We ran transition-state theory on r2SCAN+rVV10 on HfCl4 adsorbed on a full inhibitor layer of pyridine (bound by pyridine → C5H4N* + ½ H2; 4.7 per nm²), less one molecule per cell, on clean (111) facet of Cu (1.48 nm² supercell) (remark: not checked against measurements; it binds more strongly between the inhibitors; rates may be too high at low temperature; with estimated vibrations) and found that its log10 of the prefactor of molecular desorption in s⁻¹ (250 °C) is 16.8, its log10 of the rate constant of molecular desorption in s⁻¹ (250 °C) is 10.4 and its log10 of the rate constant of molecular desorption in s⁻¹ (350 °C) is 11.5.